Relaxed structures from a DFT study of SiHCl3 adsorbed on Si-terminated NiSi2(111) precovered with 5.2 CH2CHCH2 per nm²

They can include metastable forms and reference structures, such as a clean host or a free molecule. Learned potentials proposed many of the starting structures, and made any amorphous part.

A slab (C18Cl3H31Ni36Si73), relaxed in rev-vdW-DF2 with the first 54 atoms held:
161
Lattice="11.5344 0 0 -5.7672 9.9891 0 0 0 32.5" pbc="T T F"
Si 0 2.22 6
Si 3.845 2.22 6
Si 7.69 2.22 6
Si -1.922 5.55 6
Si 1.922 5.55 6
Si 5.767 5.55 6
Si -3.845 8.879 6
Si 0 8.879 6
Si 3.845 8.879 6
Ni 1.922 1.11 6.785
Ni 5.767 1.11 6.785
Ni 9.612 1.11 6.785
Ni 0 4.44 6.785
Ni 3.845 4.44 6.785
Ni 7.69 4.44 6.785
Ni -1.922 7.769 6.785
Ni 1.922 7.769 6.785
Ni 5.767 7.769 6.785
Si 0 0 7.57
Si 3.845 0 7.57
Si 7.69 0 7.57
Si -1.922 3.33 7.57
Si 1.922 3.33 7.57
Si 5.767 3.33 7.57
Si -3.845 6.659 7.57
Si 0 6.659 7.57
Si 3.845 6.659 7.57
Si 1.922 1.11 9.139
Si 5.767 1.11 9.139
Si 9.612 1.11 9.139
Si 0 4.44 9.139
Si 3.845 4.44 9.139
Si 7.69 4.44 9.139
Si -1.922 7.769 9.139
Si 1.922 7.769 9.139
Si 5.767 7.769 9.139
Ni 0 0 9.924
Ni 3.845 0 9.924
Ni 7.69 0 9.924
Ni -1.922 3.33 9.924
Ni 1.922 3.33 9.924
Ni 5.767 3.33 9.924
Ni -3.845 6.659 9.924
Ni 0 6.659 9.924
Ni 3.845 6.659 9.924
Si 0 2.22 10.709
Si 3.845 2.22 10.709
Si 7.69 2.22 10.709
Si -1.922 5.55 10.709
Si 1.922 5.55 10.709
Si 5.767 5.55 10.709
Si -3.845 8.879 10.709
Si 0 8.879 10.709
Si 3.845 8.879 10.709
Si -1.913 3.315 12.286
Si 1.958 3.304 12.282
Si 5.801 3.324 12.304
Si 3.877 6.648 12.287
Si -3.82 6.661 12.293
Si 0.027 6.655 12.291
Si -5.732 9.965 12.277
Si -1.881 9.981 12.298
Si 1.952 9.977 12.296
Ni 0.017 2.192 13.009
Ni 3.878 2.214 13.05
Ni -1.904 5.542 13.029
Ni 1.952 5.524 13.017
Ni 5.797 5.563 13.046
Ni 0.038 8.861 13.049
Ni 3.886 8.864 13.02
Ni 7.722 2.203 13.067
Ni -3.802 8.877 13.051
Si 0.018 4.415 13.73
Si 1.952 1.113 13.824
Si 5.793 1.089 13.825
Si 9.636 1.068 13.836
Si 3.889 4.434 13.836
Si 7.695 4.436 13.809
Si -1.885 7.757 13.839
Si 1.973 7.755 13.814
Si 5.799 7.774 13.868
Si 0.02 2.218 15.401
Si 1.948 5.5 15.399
Si 3.916 2.221 15.523
Si 7.716 2.175 15.542
Si -1.886 5.516 15.473
Si 5.788 5.599 15.523
Si 0.093 8.825 15.53
Si 3.91 8.803 15.471
Si -3.725 8.902 15.466
Ni 0.016 4.412 15.964
Ni 7.715 4.41 16.05
Ni 1.962 1.147 16.089
Ni 5.8 1.052 16.073
Ni 9.648 1.061 16.092
Ni 3.889 4.45 16.104
Ni -1.843 7.723 16.105
Ni 2.014 7.682 16.064
Ni 5.905 7.857 16.156
Si 0.034 0.085 16.83
Si -1.886 3.317 16.894
Si 1.936 3.367 16.894
Si -3.765 6.6 16.876
Si 0.084 6.588 16.912
Si 5.792 3.344 16.962
Si 1.995 9.894 16.951
Si -1.884 9.952 16.958
Si 3.25 6.196 17.534
C 5.821 7.691 18.243
C 6.991 6.779 18.603
C 4.437 7.226 18.635
C 1.735 3.959 18.712
C 0.6 6.29 18.736
H 6.002 8.672 18.725
H -3.45 9.66 18.748
C 9.577 3.074 18.813
C 1.919 5.492 18.82
H 3.814 8.114 18.815
C -2.38 9.925 18.839
C 7.481 0.009 18.862
H 5.19 2.103 18.937
H 8.803 2.291 18.874
C 5.758 3.051 18.889
H 6.631 5.801 18.949
H 7.107 1.038 18.962
H -1.018 2.596 19.136
H 0.749 3.648 19.09
H 0.844 9.361 19.083
H 3.412 0.965 19.237
H 6.784 2.824 19.212
H 0.744 7.289 19.18
H 2.486 3.427 19.32
H -0.213 5.799 19.294
H 8.29 4.755 19.388
H -3.876 7.193 19.373
H -1.721 7.915 19.44
H 4.189 4.447 19.557
H 4.48 6.703 19.611
H 9.516 0.309 19.684
C -2.343 4.213 19.686
C 5.151 4.019 19.844
H 2.358 5.709 19.815
C -1.709 8.966 19.755
C 2.793 9.793 19.871
C -1.704 4.6 20.797
C -1.133 9.29 20.918
Cl 0.726 1.096 20.966
C 5.677 4.356 21.028
C 2.653 9.076 20.994
H -0.802 4.092 21.149
H 1.724 8.553 21.227
H 4.679 0.337 21.269
H 6.639 3.96 21.364
H -2.066 5.44 21.394
H -0.688 8.53 21.563
H 5.162 5.049 21.697
H 3.471 8.973 21.709
Cl 6.561 7.92 22.021
Si -5.027 9.875 22.617
H 11.048 0.125 23.403
Cl 2.376 0.311 23.765

A slab (C18Cl3H31Ni36Si73), relaxed in rev-vdW-DF2 with the first 54 atoms held:
161
Lattice="11.5344 0 0 -5.7672 9.9891 0 0 0 32.5" pbc="T T F"
Si 0 2.22 6
Si 3.845 2.22 6
Si 7.69 2.22 6
Si -1.922 5.55 6
Si 1.922 5.55 6
Si 5.767 5.55 6
Si -3.845 8.879 6
Si 0 8.879 6
Si 3.845 8.879 6
Ni 1.922 1.11 6.785
Ni 5.767 1.11 6.785
Ni 9.612 1.11 6.785
Ni 0 4.44 6.785
Ni 3.845 4.44 6.785
Ni 7.69 4.44 6.785
Ni -1.922 7.769 6.785
Ni 1.922 7.769 6.785
Ni 5.767 7.769 6.785
Si 0 0 7.57
Si 3.845 0 7.57
Si 7.69 0 7.57
Si -1.922 3.33 7.57
Si 1.922 3.33 7.57
Si 5.767 3.33 7.57
Si -3.845 6.659 7.57
Si 0 6.659 7.57
Si 3.845 6.659 7.57
Si 1.922 1.11 9.139
Si 5.767 1.11 9.139
Si 9.612 1.11 9.139
Si 0 4.44 9.139
Si 3.845 4.44 9.139
Si 7.69 4.44 9.139
Si -1.922 7.769 9.139
Si 1.922 7.769 9.139
Si 5.767 7.769 9.139
Ni 0 0 9.924
Ni 3.845 0 9.924
Ni 7.69 0 9.924
Ni -1.922 3.33 9.924
Ni 1.922 3.33 9.924
Ni 5.767 3.33 9.924
Ni -3.845 6.659 9.924
Ni 0 6.659 9.924
Ni 3.845 6.659 9.924
Si 0 2.22 10.709
Si 3.845 2.22 10.709
Si 7.69 2.22 10.709
Si -1.922 5.55 10.709
Si 1.922 5.55 10.709
Si 5.767 5.55 10.709
Si -3.845 8.879 10.709
Si 0 8.879 10.709
Si 3.845 8.879 10.709
Si 7.724 0.005 12.296
Si -1.897 3.338 12.294
Si 1.958 3.309 12.274
Si 5.799 3.331 12.298
Si -3.837 6.657 12.323
Si 0.012 6.664 12.281
Si 3.897 6.655 12.286
Si -5.705 9.966 12.303
Si -1.907 9.961 12.302
Ni 0.039 2.203 13.01
Ni 3.874 2.191 13.011
Ni 1.952 5.541 12.981
Ni -1.9 5.563 13.025
Ni 0.028 8.878 13.023
Ni 3.905 8.865 13.035
Ni 7.721 2.234 13.052
Ni 5.778 5.546 13.102
Ni -3.813 8.858 13.115
Si 9.651 1.096 13.747
Si 1.957 7.751 13.713
Si 5.789 1.107 13.807
Si 0.029 4.444 13.752
Si 3.85 4.401 13.769
Si 1.97 1.107 13.859
Si 7.731 4.46 13.853
Si -1.877 7.76 13.879
Si 5.803 7.766 13.955
Si 0.068 2.226 15.396
Si 2.034 5.533 15.36
Si 3.938 2.229 15.504
Si 7.745 2.226 15.505
Si -1.831 5.557 15.511
Si 0.081 8.857 15.481
Si 3.956 8.914 15.508
Si 5.914 5.644 15.64
Si -3.736 8.932 15.627
Ni 2.029 7.812 15.915
Ni 5.848 1.067 16.046
Ni 9.685 1.147 15.976
Ni 0.107 4.439 15.984
Ni 4.05 4.461 15.986
Ni 1.999 1.222 16.123
Ni 7.8 4.451 16.113
Ni -1.793 7.75 16.147
Ni 5.846 7.849 16.257
Si 2.014 9.967 16.844
Si -1.799 3.332 16.876
Si 5.892 3.301 16.926
Si 0.237 6.601 16.903
Si 3.945 0.026 16.982
Si 0.06 0.152 16.995
Si 3.638 6.535 17.01
Si -3.713 6.688 17.059
Si 1.345 3.153 17.504
H 3.574 3.884 18.367
C 2.555 4.23 18.582
C 2.54 5.781 18.555
C 1.115 6.385 18.623
C -1.294 3.135 18.715
C 7.93 0.035 18.762
C -0.01 0.883 18.784
C 0.07 2.42 18.819
C 5.761 2.918 18.823
H 3.871 8.591 18.831
C 3.525 0.006 18.876
H 4.804 2.373 18.89
H -3.146 9.358 18.876
H 8.294 1.062 18.951
H 6.545 2.172 19.017
C -3.615 6.585 18.992
H -1.218 4.163 19.112
H 1.158 7.38 19.092
H 3.197 1.017 19.173
H 7.891 5.499 19.187
H 1.153 9.976 19.2
H 0.854 0.451 19.314
H 10.633 0.521 19.317
H 9.46 2.63 19.312
H 0.477 5.74 19.259
H -2.624 6.949 19.306
H 5.804 7.048 19.398
C 3.077 9.045 19.439
H 3.074 6.123 19.463
H 2.338 3.902 19.619
H -0.864 8.447 19.618
H 5.132 4.835 19.739
C 6.824 7.262 19.743
H 0.508 2.694 19.799
C -1.254 9.45 19.84
C 5.823 3.991 19.85
C 2.997 8.709 20.731
C -4.542 8.094 20.779
C 4.926 0.094 20.946
C 6.65 3.973 20.902
H 7.353 3.148 21.057
H 4.566 1.094 21.201
H 3.695 7.998 21.181
H -3.547 8.345 21.159
H 6.14 8.555 21.28
H 0.466 7.323 21.398
H 2.241 9.144 21.39
H 6.663 4.784 21.632
H -0.127 9.63 21.635
Cl -1.444 5.209 21.9
Cl 1.865 4.972 22.329
Si 0.258 6.241 22.375
Cl 0.076 7.041 24.247

A slab (C18Cl3H31Ni36Si73), relaxed in rev-vdW-DF2 with the first 54 atoms held:
161
Lattice="11.5344 0 0 -5.7672 9.9891 0 0 0 32.5" pbc="T T F"
Si 0 2.22 6
Si 3.845 2.22 6
Si 7.69 2.22 6
Si -1.922 5.55 6
Si 1.922 5.55 6
Si 5.767 5.55 6
Si -3.845 8.879 6
Si 0 8.879 6
Si 3.845 8.879 6
Ni 1.922 1.11 6.785
Ni 5.767 1.11 6.785
Ni 9.612 1.11 6.785
Ni 0 4.44 6.785
Ni 3.845 4.44 6.785
Ni 7.69 4.44 6.785
Ni -1.922 7.769 6.785
Ni 1.922 7.769 6.785
Ni 5.767 7.769 6.785
Si 0 0 7.57
Si 3.845 0 7.57
Si 7.69 0 7.57
Si -1.922 3.33 7.57
Si 1.922 3.33 7.57
Si 5.767 3.33 7.57
Si -3.845 6.659 7.57
Si 0 6.659 7.57
Si 3.845 6.659 7.57
Si 1.922 1.11 9.139
Si 5.767 1.11 9.139
Si 9.612 1.11 9.139
Si 0 4.44 9.139
Si 3.845 4.44 9.139
Si 7.69 4.44 9.139
Si -1.922 7.769 9.139
Si 1.922 7.769 9.139
Si 5.767 7.769 9.139
Ni 0 0 9.924
Ni 3.845 0 9.924
Ni 7.69 0 9.924
Ni -1.922 3.33 9.924
Ni 1.922 3.33 9.924
Ni 5.767 3.33 9.924
Ni -3.845 6.659 9.924
Ni 0 6.659 9.924
Ni 3.845 6.659 9.924
Si 0 2.22 10.709
Si 3.845 2.22 10.709
Si 7.69 2.22 10.709
Si -1.922 5.55 10.709
Si 1.922 5.55 10.709
Si 5.767 5.55 10.709
Si -3.845 8.879 10.709
Si 0 8.879 10.709
Si 3.845 8.879 10.709
Si 7.723 0.004 12.296
Si -1.897 3.337 12.294
Si 1.959 3.308 12.274
Si 5.799 3.331 12.299
Si -3.837 6.657 12.323
Si 0.011 6.663 12.281
Si 3.897 6.655 12.286
Si -5.706 9.966 12.303
Si -1.907 9.961 12.302
Ni 0.04 2.203 13.011
Ni 3.875 2.192 13.012
Ni 1.952 5.54 12.981
Ni -1.901 5.562 13.024
Ni 0.026 8.876 13.024
Ni 3.904 8.864 13.036
Ni 7.721 2.233 13.052
Ni 5.778 5.546 13.103
Ni -3.813 8.858 13.115
Si 9.652 1.096 13.748
Si 0.028 4.444 13.75
Si 1.957 7.75 13.711
Si 5.79 1.105 13.806
Si 3.85 4.401 13.77
Si 1.971 1.107 13.86
Si 7.73 4.459 13.853
Si -1.879 7.758 13.88
Si 5.803 7.767 13.956
Si 0.071 2.226 15.397
Si 2.035 5.532 15.359
Si 3.942 2.228 15.504
Si 7.745 2.222 15.504
Si -1.834 5.553 15.51
Si 0.077 8.85 15.484
Si 3.955 8.914 15.508
Si 5.913 5.646 15.641
Si -3.737 8.932 15.627
Ni 2.029 7.81 15.912
Ni 5.849 1.06 16.045
Ni 9.688 1.147 15.977
Ni 0.108 4.441 15.981
Ni 4.051 4.459 15.988
Ni 2.004 1.222 16.125
Ni 7.795 4.448 16.113
Ni -1.798 7.743 16.147
Ni 5.844 7.852 16.258
Si 2.016 9.963 16.843
Si -1.8 3.333 16.874
Si 5.891 3.294 16.927
Si 0.237 6.598 16.909
Si 3.945 0.02 16.98
Si 0.063 0.156 16.999
Si 3.64 6.537 17.008
Si -3.717 6.686 17.061
Si 1.353 3.16 17.496
H 3.58 3.892 18.381
C 2.557 4.239 18.581
C 2.542 5.789 18.553
C 1.118 6.394 18.628
C -1.29 3.143 18.711
C 7.952 0.024 18.761
C 0.006 0.897 18.787
C 0.076 2.434 18.807
C 5.757 2.887 18.821
H 3.962 8.671 18.81
H 8.313 1.052 18.945
H 4.782 2.375 18.888
H -3.155 9.367 18.87
C -2.224 9.963 18.876
H 6.517 2.113 18.998
C -3.64 6.573 18.997
H -1.217 4.171 19.11
H 1.167 7.391 19.091
H 3.266 0.989 19.21
H 7.854 5.486 19.183
H 1.184 9.95 19.216
H 0.88 0.478 19.309
H 10.658 0.536 19.336
H 9.468 2.631 19.31
H 0.489 5.76 19.282
H -2.65 6.927 19.325
H 5.778 7.037 19.389
C 3.122 9.04 19.412
H 3.08 6.13 19.457
H -0.924 8.32 19.547
H 2.331 3.91 19.616
C 6.796 7.255 19.738
H 0.518 2.713 19.782
H 5.177 4.797 19.777
C -1.248 9.337 19.803
C 5.862 3.945 19.859
C 3.01 8.607 20.672
C -4.576 8.099 20.765
C 6.723 3.906 20.883
C -0.768 9.907 20.916
H 7.421 3.074 21.008
H 3.733 7.909 21.099
H -3.584 8.355 21.145
H 4.716 0.932 21.21
H 6.102 8.567 21.255
H 2.195 8.933 21.323
H 6.766 4.71 21.621
H -0.072 9.378 21.569
Cl -0.137 4.566 22.06
Cl 1.929 1.936 22.155
Cl 3.154 5.036 22.381
Si 1.587 3.821 22.876
H 1.448 3.766 24.344

A slab (C18Cl3H31Ni36Si73), relaxed in rev-vdW-DF2 with the first 54 atoms held:
161
Lattice="11.5344 0 0 -5.7672 9.9891 0 0 0 32.5" pbc="T T F"
Si 0 2.22 6
Si 3.845 2.22 6
Si 7.69 2.22 6
Si -1.922 5.55 6
Si 1.922 5.55 6
Si 5.767 5.55 6
Si -3.845 8.879 6
Si 0 8.879 6
Si 3.845 8.879 6
Ni 1.922 1.11 6.785
Ni 5.767 1.11 6.785
Ni 9.612 1.11 6.785
Ni 0 4.44 6.785
Ni 3.845 4.44 6.785
Ni 7.69 4.44 6.785
Ni -1.922 7.769 6.785
Ni 1.922 7.769 6.785
Ni 5.767 7.769 6.785
Si 0 0 7.57
Si 3.845 0 7.57
Si 7.69 0 7.57
Si -1.922 3.33 7.57
Si 1.922 3.33 7.57
Si 5.767 3.33 7.57
Si -3.845 6.659 7.57
Si 0 6.659 7.57
Si 3.845 6.659 7.57
Si 1.922 1.11 9.139
Si 5.767 1.11 9.139
Si 9.612 1.11 9.139
Si 0 4.44 9.139
Si 3.845 4.44 9.139
Si 7.69 4.44 9.139
Si -1.922 7.769 9.139
Si 1.922 7.769 9.139
Si 5.767 7.769 9.139
Ni 0 0 9.924
Ni 3.845 0 9.924
Ni 7.69 0 9.924
Ni -1.922 3.33 9.924
Ni 1.922 3.33 9.924
Ni 5.767 3.33 9.924
Ni -3.845 6.659 9.924
Ni 0 6.659 9.924
Ni 3.845 6.659 9.924
Si 0 2.22 10.709
Si 3.845 2.22 10.709
Si 7.69 2.22 10.709
Si -1.922 5.55 10.709
Si 1.922 5.55 10.709
Si 5.767 5.55 10.709
Si -3.845 8.879 10.709
Si 0 8.879 10.709
Si 3.845 8.879 10.709
Si -1.916 3.331 12.287
Si 1.951 3.313 12.284
Si 5.783 3.338 12.298
Si 3.866 6.646 12.29
Si -3.828 6.66 12.299
Si 0.021 6.665 12.289
Si -5.729 9.947 12.289
Si -1.887 9.976 12.295
Si 1.943 9.982 12.3
Ni 0.015 2.185 12.993
Ni 3.867 2.207 13.023
Ni 1.935 5.538 13.004
Ni -1.903 5.554 13.029
Ni 3.876 8.848 13.047
Ni 0.038 8.873 13.048
Ni 7.698 2.233 13.056
Ni 5.786 5.566 13.064
Ni -3.798 8.871 13.063
Si 9.619 1.078 13.716
Si 1.959 1.112 13.836
Si 5.768 1.106 13.81
Si 0.023 4.422 13.755
Si 3.858 4.428 13.804
Si 7.7 4.46 13.841
Si -1.879 7.76 13.841
Si 1.953 7.733 13.853
Si 5.802 7.783 13.896
Si -0.023 2.172 15.345
Si 1.966 5.45 15.432
Si 7.67 2.228 15.506
Si -1.828 5.525 15.468
Si 5.846 5.631 15.542
Si 0.079 8.849 15.511
Si 3.888 8.798 15.536
Si -3.724 8.915 15.503
Si 3.864 2.264 15.555
Ni 9.577 1.076 15.936
Ni 5.773 1.08 16.044
Ni 0.042 4.341 15.992
Ni 3.963 4.493 16.029
Ni 1.928 1.188 16.101
Ni 7.764 4.458 16.093
Ni -1.815 7.734 16.105
Ni 1.98 7.706 16.107
Ni 5.904 7.871 16.196
Si -0.011 0.109 16.843
Si -1.887 3.279 16.834
Si 3.856 0.015 16.944
Si 5.829 3.329 16.939
Si 0.092 6.538 16.935
Si -3.707 6.633 16.934
Si 1.939 9.939 16.879
Si 1.19 2.966 17.544
Si 3.18 6.286 17.495
C 5.775 7.545 18.243
H 5.24 5.499 18.528
C 4.763 6.487 18.57
C 7.198 7.198 18.649
C -0.24 0.681 18.662
C -1.467 2.953 18.669
H 3.246 3.789 18.668
H 5.455 8.477 18.71
C 7.668 0.151 18.798
C -0.137 2.202 18.765
C 2.179 4.008 18.819
C 1.975 5.531 18.813
C 0.539 6.083 18.75
C 3.644 0.116 18.869
C 5.804 3.166 18.878
H -3.75 8.092 18.89
H 8.192 1.104 18.972
H 2.568 0.107 19.101
H 6.628 0.338 19.1
H 10.353 0.312 19.092
H 3.989 1.135 19.12
H 5.626 2.104 19.102
H -1.388 3.949 19.14
H 9.256 2.444 19.204
H 4.895 3.689 19.218
H -0.214 5.4 19.176
H 3.404 8.581 19.245
H 0.574 0.226 19.255
H 7.548 4.483 19.259
H 0.497 7.012 19.337
H -0.384 8.826 19.323
H 7.279 6.494 19.493
H 4.424 6.61 19.621
C 2.502 9.062 19.635
C 6.967 3.658 19.683
C -1.394 9.072 19.66
H 0.295 2.424 19.757
H 1.916 3.578 19.804
H 2.408 5.912 19.758
C -1.879 8.415 20.719
C 2.032 8.662 20.822
C 7.318 3.154 20.87
H -2.885 8.602 21.105
H -1.283 7.661 21.237
H 6.781 2.316 21.323
H 1.136 9.102 21.266
H 8.162 3.558 21.432
H 2.536 7.879 21.395
H -0.013 3.61 21.827
Cl 2.001 1.534 22.045
Cl 10.238 1.029 22.143
Si 0.198 2.352 22.575
Cl 0.206 2.756 24.578

A slab (C18Cl3H31Ni36Si73), relaxed in rev-vdW-DF2 with the first 54 atoms held:
161
Lattice="11.5344 0 0 -5.7672 9.9891 0 0 0 32.5" pbc="T T F"
Si 0 2.22 6
Si 3.845 2.22 6
Si 7.69 2.22 6
Si -1.922 5.55 6
Si 1.922 5.55 6
Si 5.767 5.55 6
Si -3.845 8.879 6
Si 0 8.879 6
Si 3.845 8.879 6
Ni 1.922 1.11 6.785
Ni 5.767 1.11 6.785
Ni 9.612 1.11 6.785
Ni 0 4.44 6.785
Ni 3.845 4.44 6.785
Ni 7.69 4.44 6.785
Ni -1.922 7.769 6.785
Ni 1.922 7.769 6.785
Ni 5.767 7.769 6.785
Si 0 0 7.57
Si 3.845 0 7.57
Si 7.69 0 7.57
Si -1.922 3.33 7.57
Si 1.922 3.33 7.57
Si 5.767 3.33 7.57
Si -3.845 6.659 7.57
Si 0 6.659 7.57
Si 3.845 6.659 7.57
Si 1.922 1.11 9.139
Si 5.767 1.11 9.139
Si 9.612 1.11 9.139
Si 0 4.44 9.139
Si 3.845 4.44 9.139
Si 7.69 4.44 9.139
Si -1.922 7.769 9.139
Si 1.922 7.769 9.139
Si 5.767 7.769 9.139
Ni 0 0 9.924
Ni 3.845 0 9.924
Ni 7.69 0 9.924
Ni -1.922 3.33 9.924
Ni 1.922 3.33 9.924
Ni 5.767 3.33 9.924
Ni -3.845 6.659 9.924
Ni 0 6.659 9.924
Ni 3.845 6.659 9.924
Si 0 2.22 10.709
Si 3.845 2.22 10.709
Si 7.69 2.22 10.709
Si -1.922 5.55 10.709
Si 1.922 5.55 10.709
Si 5.767 5.55 10.709
Si -3.845 8.879 10.709
Si 0 8.879 10.709
Si 3.845 8.879 10.709
Si 7.722 0.003 12.295
Si -1.899 3.337 12.293
Si 1.958 3.308 12.274
Si 5.797 3.33 12.298
Si -3.838 6.656 12.323
Si 0.01 6.662 12.281
Si 3.895 6.654 12.286
Si -5.707 9.965 12.303
Si -1.908 9.96 12.302
Ni 0.038 2.203 13.009
Ni 3.874 2.191 13.012
Ni 1.952 5.54 12.982
Ni -1.902 5.562 13.025
Ni 0.026 8.876 13.024
Ni 3.903 8.864 13.035
Ni 7.719 2.232 13.052
Ni 5.776 5.545 13.101
Ni -3.815 8.858 13.115
Si 9.649 1.095 13.745
Si 0.027 4.443 13.75
Si 1.956 7.75 13.715
Si 5.788 1.105 13.808
Si 3.849 4.4 13.772
Si 1.969 1.107 13.857
Si 7.728 4.458 13.852
Si -1.88 7.759 13.879
Si 5.8 7.765 13.953
Si 0.064 2.224 15.394
Si 2.03 5.529 15.362
Si 3.938 2.227 15.507
Si 7.737 2.22 15.505
Si -1.838 5.553 15.51
Si 0.075 8.85 15.484
Si 3.95 8.909 15.507
Si 5.907 5.642 15.639
Si -3.739 8.931 15.625
Ni 2.023 7.806 15.917
Ni 5.844 1.059 16.048
Ni 9.68 1.143 15.973
Ni 0.103 4.439 15.981
Ni 4.045 4.457 15.991
Ni 1.998 1.222 16.122
Ni 7.79 4.446 16.111
Ni -1.801 7.744 16.147
Ni 5.842 7.848 16.254
Si 2.011 9.96 16.847
Si -1.805 3.33 16.864
Si 5.884 3.295 16.93
Si 0.23 6.596 16.911
Si 3.939 0.02 16.983
Si 0.059 0.15 16.985
Si 3.627 6.528 17.017
Si -3.72 6.683 17.057
Si 1.349 3.158 17.497
H 3.559 3.883 18.431
C 2.535 4.235 18.607
C 2.525 5.785 18.566
C 1.102 6.393 18.635
C -1.3 3.135 18.701
C 7.937 0.025 18.767
C -0.012 0.885 18.771
C 0.063 2.42 18.8
C 5.755 2.886 18.823
H 3.93 8.648 18.843
H 8.3 1.053 18.949
H 4.78 2.374 18.892
H -3.166 9.359 18.869
C -2.247 9.976 18.876
H 6.515 2.112 18.994
C -3.636 6.575 18.991
H -1.226 4.161 19.106
H 1.149 7.391 19.095
H 3.216 0.999 19.191
H 7.884 5.489 19.183
H 1.164 9.96 19.213
H 0.85 0.457 19.307
H 10.627 0.521 19.297
H 9.45 2.626 19.29
H 0.469 5.761 19.289
H -2.655 6.955 19.317
H 5.772 6.997 19.376
C 3.093 9.039 19.436
H 3.064 6.132 19.468
H 2.282 3.919 19.641
H -0.908 8.379 19.589
C 6.784 7.235 19.728
H 0.518 2.703 19.769
H 5.18 4.79 19.798
C -1.269 9.389 19.827
C 5.868 3.939 19.866
C 2.969 8.631 20.704
C -4.608 8.079 20.757
C 6.741 3.897 20.879
C -0.832 9.988 20.942
H 7.442 3.062 20.988
H 3.677 7.927 21.148
H -3.624 8.357 21.143
H 4.61 1.006 21.217
H 6.059 8.524 21.248
H 2.155 8.982 21.343
H 10.232 1.491 21.412
H 6.795 4.693 21.623
H -0.135 9.492 21.619
Cl -0.612 4.207 22.186
Cl 1.466 1.587 22.291
Si -0.492 2.176 22.438
Cl 10.331 1.686 24.29

A slab (C18Cl3H31Ni36Si73), relaxed in rev-vdW-DF2 with the first 54 atoms held:
161
Lattice="11.5344 0 0 -5.7672 9.9891 0 0 0 32.5" pbc="T T F"
Si 0 2.22 6
Si 3.845 2.22 6
Si 7.69 2.22 6
Si -1.922 5.55 6
Si 1.922 5.55 6
Si 5.767 5.55 6
Si -3.845 8.879 6
Si 0 8.879 6
Si 3.845 8.879 6
Ni 1.922 1.11 6.785
Ni 5.767 1.11 6.785
Ni 9.612 1.11 6.785
Ni 0 4.44 6.785
Ni 3.845 4.44 6.785
Ni 7.69 4.44 6.785
Ni -1.922 7.769 6.785
Ni 1.922 7.769 6.785
Ni 5.767 7.769 6.785
Si 0 0 7.57
Si 3.845 0 7.57
Si 7.69 0 7.57
Si -1.922 3.33 7.57
Si 1.922 3.33 7.57
Si 5.767 3.33 7.57
Si -3.845 6.659 7.57
Si 0 6.659 7.57
Si 3.845 6.659 7.57
Si 1.922 1.11 9.139
Si 5.767 1.11 9.139
Si 9.612 1.11 9.139
Si 0 4.44 9.139
Si 3.845 4.44 9.139
Si 7.69 4.44 9.139
Si -1.922 7.769 9.139
Si 1.922 7.769 9.139
Si 5.767 7.769 9.139
Ni 0 0 9.924
Ni 3.845 0 9.924
Ni 7.69 0 9.924
Ni -1.922 3.33 9.924
Ni 1.922 3.33 9.924
Ni 5.767 3.33 9.924
Ni -3.845 6.659 9.924
Ni 0 6.659 9.924
Ni 3.845 6.659 9.924
Si 0 2.22 10.709
Si 3.845 2.22 10.709
Si 7.69 2.22 10.709
Si -1.922 5.55 10.709
Si 1.922 5.55 10.709
Si 5.767 5.55 10.709
Si -3.845 8.879 10.709
Si 0 8.879 10.709
Si 3.845 8.879 10.709
Si 7.722 0.004 12.296
Si -1.899 3.338 12.294
Si 1.959 3.308 12.274
Si 5.798 3.331 12.298
Si -3.838 6.656 12.323
Si 0.011 6.663 12.281
Si 3.895 6.655 12.286
Si -5.707 9.966 12.303
Si -1.908 9.961 12.302
Ni 0.039 2.203 13.01
Ni 3.874 2.191 13.013
Ni 1.952 5.541 12.981
Ni -1.901 5.562 13.025
Ni 0.026 8.877 13.024
Ni 3.903 8.865 13.035
Ni 7.72 2.234 13.052
Ni 5.776 5.546 13.102
Ni -3.815 8.858 13.115
Si 9.65 1.095 13.747
Si 0.027 4.443 13.749
Si 1.956 7.751 13.713
Si 5.789 1.106 13.809
Si 3.849 4.401 13.772
Si 1.97 1.107 13.858
Si 7.728 4.459 13.853
Si -1.88 7.759 13.88
Si 5.8 7.766 13.955
Si 0.066 2.225 15.395
Si 2.032 5.53 15.361
Si 3.939 2.228 15.507
Si 7.74 2.224 15.505
Si -1.836 5.554 15.51
Si 0.075 8.852 15.483
Si 3.951 8.912 15.508
Si 5.909 5.645 15.639
Si -3.74 8.931 15.626
Ni 2.024 7.808 15.915
Ni 5.847 1.062 16.049
Ni 9.682 1.146 15.976
Ni 0.105 4.439 15.98
Ni 4.047 4.459 15.99
Ni 2 1.221 16.123
Ni 7.793 4.45 16.112
Ni -1.8 7.746 16.148
Ni 5.841 7.851 16.256
Si 2.012 9.963 16.848
Si -1.804 3.334 16.87
Si 5.888 3.298 16.929
Si 0.231 6.598 16.906
Si 3.942 0.021 16.982
Si 0.058 0.153 16.993
Si 3.629 6.532 17.015
Si -3.72 6.686 17.061
Si 1.347 3.155 17.497
H 3.567 3.884 18.398
C 2.544 4.231 18.593
C 2.527 5.781 18.559
C 1.102 6.385 18.628
C -1.298 3.139 18.707
C 7.95 0.021 18.767
C -0.009 0.89 18.78
C 0.065 2.425 18.803
C 5.762 2.897 18.825
H 3.957 8.666 18.829
H 4.798 2.365 18.891
H -3.161 9.376 18.875
C -2.235 9.981 18.878
H 8.324 1.045 18.951
H 6.538 2.139 19.004
C -3.642 6.583 18.997
H -1.224 4.165 19.112
H 1.145 7.38 19.096
H 3.242 1.009 19.194
H 7.866 5.497 19.19
H 1.18 9.961 19.221
H 0.858 0.466 19.31
H 10.637 0.53 19.319
H 9.457 2.628 19.302
H 0.468 5.746 19.272
H -2.656 6.952 19.323
H 5.771 7.023 19.381
C 3.106 9.026 19.42
H 3.063 6.127 19.463
H 2.31 3.907 19.629
H -0.931 8.358 19.59
C 6.785 7.258 19.73
H 0.516 2.706 19.773
H 5.145 4.797 19.781
C -1.259 9.38 19.821
C 5.844 3.957 19.864
C -4.602 8.113 20.749
C 2.968 8.574 20.672
C 6.702 3.933 20.89
C -0.782 9.979 20.919
H 7.418 3.115 21.016
H 3.683 7.871 21.105
H -3.614 8.387 21.131
H 4.702 1.013 21.186
H 6.069 8.575 21.232
H 2.14 8.893 21.31
H 6.731 4.738 21.627
H -0.086 9.471 21.588
Cl 0.035 4.582 22.053
Cl 10.092 1.58 22.206
Cl 1.888 1.795 22.177
Si 0.162 2.687 22.821
H 0.173 2.763 24.295
